Calculations on the reactant complex of the gas-phase abstraction Rh(C2H4)2(acac) + OH → Rh(CH3C(O)CHC(CH2)O)(C2H4)2 + H2O (doublet; acac: acetylacetonate) with PW6B95-D3(BJ)//ωB97X-D3(BJ) (remark: not checked against measurements) yield a H(298 K) − ΣH(free reactants, 298 K) of -106.3 kJ/mol.
Calculations on an intermediate of the gas-phase ligand exchange Rh(cod)Cp + Al(CH3)3 → Rh(CH3)(cod) + Al(CH3)2Cp (singlet, with both the old and the new bonds; cod: 1,5-cyclooctadiene) with r2SCAN-D4//ωB97X-D3(BJ) (remark: not checked against measurements) yield a H(298 K) − ΣH(free reactants, 298 K) of 7.8 kJ/mol.
With PW6B95-D3(BJ)//ωB97X-D3(BJ), we obtain for the product complex of the gas-phase silylation HfCl4 + SiH2Cl2 → Hf(SiHCl2)Cl3 + HCl (singlet) (remark: not checked against measurements) a H(298 K) − ΣH(free reactants, 298 K) of 153.4 kJ/mol.
Calculations on the prereaction complex for the ligand exchange Ga(CH3)3(g) + AlH(CH3)2(g) → GaH(CH3)2(g) + Al(CH3)3(g) (multiplicity = 1) with r2SCAN-D4//ωB97X-D3(BJ) (remark: not checked against measurements) yield a H(298 K) − ΣH(free reactants, 298 K) of -72.8 kJ/mol.
With PBE0-D3(BJ)//ωB97X-D3(BJ), we obtain for the prereaction complex for the ligand exchange GaF3(g) + Al(CH3)2Cl(g) → GaClF2(g) + Al(CH3)2F(g) (multiplicity = 1) (remark: not checked against measurements) a H(298 K) − ΣH(free reactants, 298 K) of -176.2 kJ/mol.
Calculations on the reactant complex of the gas-phase protolysis Al(CH3)3 + CH3OH → Al(CH3O)(CH3)2 + CH4 (singlet) with PW6B95-D3(BJ)//ωB97X-D3(BJ) (remark: not checked against measurements) yield a H(298 K) − ΣH(free reactants, 298 K) of -75.8 kJ/mol.
With r2SCAN-D4//ωB97X-D3(BJ), we obtain for the reactant complex of the gas-phase abstraction Ir(acac)(cod) + OH → Ir(cyclo[CH2CH2CHCHCH2CHCHCH])(acac) + H2O (doublet; acac: acetylacetonate, cod: 1,5-cyclooctadiene) (remark: not checked against measurements) a H(298 K) − ΣH(free reactants, 298 K) of -156.7 kJ/mol.
Calculations on the product complex for NH3 + Si(OCH3)(OSiH3)3 → CH3OH + Si(NH2)(OSiH3)3 in the gas phase (singlet; second reactant: a molecular model of a methoxy group; surface modeled: silica) with PBE0-D3(BJ)//ωB97X-D3(BJ) (remark: not checked against measurements) yield a H(298 K) − ΣH(free reactants, 298 K) of 15.2 kJ/mol.
With r2SCAN-D4//ωB97X-D3(BJ), we obtain for the reactant complex of the gas-phase reaction Si(CH3)3(NHSi(CH3)3) + B(OH)(OSiH3)2 → Si(CH3)3(OB(OSiH3)2) + Si(CH3)3(NH2) (singlet; second reactant: a molecular model of boron's hydroxyl; surface modeled: silica) (remark: not checked against measurements) a H(298 K) − ΣH(free reactants, 298 K) of -38.4 kJ/mol.
Calculations on the gas-phase NiCl2 + Al(CH3)3 ligand-exchange product complex before dissociation into Ni(CH3)Cl and Al(CH3)2Cl (triplet multiplicity) with PBE0-D3(BJ)//ωB97X-D3(BJ) (remark: not checked against measurements) yield a H(298 K) − ΣH(free reactants, 298 K) of -164.3 kJ/mol.
Calculations on the product complex of the gas-phase ligand exchange Ni(acac)2 + AlH3 → NiH(acac) + AlH2(acac) (triplet; acac: acetylacetonate) with ωB97M-V//ωB97X-D3(BJ) (remark: not checked against measurements; a ground state's spin is unsure) yield a H(298 K) − ΣH(free reactants, 298 K) of -179.1 kJ/mol.
Calculations on the product complex of the gas-phase ligand exchange Rh(CH2CHCH2)(CO)2 + SiH3N(CH3)2 → Rh(N(CH3)2)(CO)2 + SiH3CH2CHCH2 (multiplicity = 1) with PW6B95-D3(BJ)//ωB97X-D3(BJ) (remark: not checked against measurements) yield a H(298 K) − ΣH(free reactants, 298 K) of 92.1 kJ/mol.